At the DFT-r2SCAN level, Ti3RhPtIn3 in P-6 shows a mean Bader charge (Ti) of 1.35 e, a mean Bader charge (Rh) of -1.56 e, a mean Bader charge (Pt) of -1.67 e and a mean Bader charge (In) of -0.28 e.